Calculated properties

crystal  system  functional  remark  result
ZB InP  C_P defect, in its lowest form at each charge  hybrid DFT (HSE06)  -  isotropic principal value of the elastic dipole (positive if it expands the crystal) (charge -1, Fermi level at the valence band top) -9.7 eV
Ru(0001) (clean surface)  reaction SiH3(NiPr2) → SiH2(NiPr2)* + H* (SiH3(NiPr2) = (diisopropylamino)silane) at a full inhibitor layer of butanethiol (bound by BuSH → C4H9S* + ½ H2; 5.7 per nm²), less one molecule per cell,, 1.57 nm² cell  rev-vdW-DF2//r2SCAN+rVV10  not checked against measurements; the top may be a constrained point on the way into the layer  transition-state energy (relative to the separated reactants) 0.50 eV
gas-phase DEA reaction Ta(SiH3)Cl4 + e⁻ → Ta(SiH3)Cl3 + Cl⁻  -  PBE0-D3(BJ)//ωB97X-D3(BJ)  not checked against measurements  thermochemical threshold energy at 0 K 0.36 eV
aqueous conversion of [Ru(P2O7)(H2O)4]⁻ (octahedral, doublet, ligand bound by 2 phosphoryl O) to [Ru(H2P2O7)(OH)2(H2O)2]⁻ (octahedral, doublet, ligand bound by 2 phosphoryl O, protonated at phosphoryl O ×2)  balanced by liquid water; ligand, in any protonation state: pyrophosphate  PBE0-D3(BJ)/SMD//B3LYP-D4 with no outer waters  not checked against measurements  standard Gibbs energy change at 25 °C 0.1 kJ/mol
the transition state of the gas-phase abstraction Ru(CH2CHCHCH2)(PhEt) + OH → Ru(cyclo[C(CHCH3)CHCHCHCHCH])(CH2CHCHCH2) + H2O  doublet path; PhEt: ethylbenzene  ωB97X-D3(BJ)  -  C-H distance (breaking bond) 1.40 Å; C-H Mayer bond order (breaking bond) 0.49; O-H distance (forming bond) 1.25 Å; O-H Mayer bond order (forming bond) 0.45
single layer of In2S3 adopting an α-In2Se3-type lattice  at -1% biaxial strain, in a form with sixfold metals and the middle anion centred (AbCaB), on the polar form's lattice  HSE06 on r2SCAN+rVV10 geometries  not checked against measurements  energy relative to the polar form 86.25 meV per 5-atom cell
gaseous Ru(allyl)(cod)  name: (allyl)(1,5-cyclooctadiene)ruthenium  ωB97M-V without VV10//ωB97X-D3(BJ)  not checked against measurements  mean static electronic polarizability 24.2 Å³
bare (110) face of RuAl  C atom (bonded to 2 H and 2 C; one of 2 alike) of intact adsorbed tricarbonyl(1,3-cyclohexadiene)ruthenium, coverage 1.00 per nm²  r2SCAN+rVV10  -  shortest bond length C-H 1.09 Å; longest bond length C-H 1.10 Å; shortest bond length C-C 1.51 Å; longest bond length C-C 1.53 Å; height above the adsorbate-free surface's top heavy atom 4.7 Å
amorphous SiO2 with 4.1 OH per nm²  reaction O-H* + Mo(NtBu)2(NMe2)2 → O-Mo(NtBu)2(NMe2)* + HNMe2 (Mo(NtBu)2(NMe2)2 = bis(tert-butylimido)bis(dimethylamido)molybdenum) at a full inhibitor layer of trimethoxy(propyl)silane (bound by Si(nPr)(OMe)3 + H* → SiC5H13O2* + CH4O; 2.8 per nm²), less one molecule per cell,, 1.45 nm² cell, gas at 10 Pa  transition-state theory on rev-vdW-DF2//r2SCAN+rVV10  not checked against measurements; one patch of a glass that a learned potential made; the slab has a lower form; with estimated vibrations  log10 of the net rate per site in s⁻¹, ignoring competing reactions (150 °C) -7.5; log10 of the net rate per site in s⁻¹, ignoring competing reactions (250 °C) -7.2; log10 of the net rate per site in s⁻¹, ignoring competing reactions (350 °C) -6.9
antipolar orthorhombic (Pbca) ZrO2 doped with 6.25 cat.% Ti  clamped to the polar phase's (111) plane at -3% biaxial strain, in its own lowest orientation, one quasi-random Zr30Ti2O64 cell  DFT (r2SCAN)  not checked against measurements  shortest edge of the pseudocubic cell 4.988 Å; middle edge of the pseudocubic cell 5.025 Å; longest edge of the pseudocubic cell 5.204 Å
amorphous HfO2 with 6.7 OH per 100 Å² of surface  tetrakis(dimethylamido)hafnium adsorbed on a full inhibitor layer of butylamine (bound by BuNH2 + OH* → C4H10N* + H2O; 4.2 per nm²), 1.19 nm² cell  transition-state theory on optB88-vdW//r2SCAN+rVV10  not checked against measurements; one patch of a glass that a learned potential made; with estimated vibrations  log10 of the rate constant of molecular desorption in s⁻¹ (150 °C) 8.2; log10 of the rate constant of molecular desorption in s⁻¹ (250 °C) 10.3; log10 of the rate constant of molecular desorption in s⁻¹ (350 °C) 11.7
Tc + Cd system (two neutral atoms in free space)  lowest electronic state found, relative to the separate atoms  scalar-relativistic PBE0  not checked against measurements  interaction energy (1.4 Å apart) 42.67 eV; interaction energy (1.5 Å apart) 29.17 eV; interaction energy (1.6 Å apart) 19.83 eV; interaction energy (1.8 Å apart) 8.531 eV; interaction energy (2 Å apart) 3.482 eV; interaction energy (2.2 Å apart) 1.163 eV
BO(a) → B(a) + O(a) dissociation step on the Mo(111) facet  -  rev-vdW-DF2  this method missed its lab check  activation barrier from the adsorbed reactant 0.88 eV
Si(001)-2×1 surface without adsorbates  band of the wag of BH2 bonded to two Ge (one mode per cell) at the reacting site after the step BH3(g) → BH2* + H* (at the two atoms of one dimer (bare Ge and bare Ge)), 2.4 nm² cell  r2SCAN+rVV10  not checked against measurements; this method's intensities are noisy on Si and Ge, and weak ones by twofold or more; the product may have lower forms  infrared intensity (per cell, field normal to the surface) 1.7 km/mol
gas-phase reaction TiCp(OMe)3 + NH3 → Ti(NH2)(OMe)3 + CpH  -  PBE0-D3(BJ)  not checked against measurements; the barrier from the reactants' complex may be much higher  activation enthalpy at 298 K (one step, from separated reactants) 106.6 kJ/mol; activation entropy at 298 K and 1 bar (one step, from separated reactants) -140 J/(mol K)
beta-Si3N4  nearest-neighbor H_i–H_i pair, in its lowest form at each charge  hybrid DFT (HSE06)  the pair may not be bound; not checked against measurements  transition level above the valence band top at a hydrostatic volume change of -1.5% (0/-2) 5.118 eV; transition level above the valence band top at a hydrostatic volume change of +1.5% (0/-2) 4.953 eV; transition level above the valence band top at -2% biaxial strain in the (001) plane (0/-2) 5.242 eV; transition level above the valence band top at +2% biaxial strain in the (001) plane (0/-2) 4.786 eV; transition level above the valence band top at -1% strain under uniaxial stress along [100] in the most favourable orientation (0/-2) 5.045 eV; transition level above the valence band top at +1% strain under uniaxial stress along [100] in the most favourable orientation (0/-2) 4.988 eV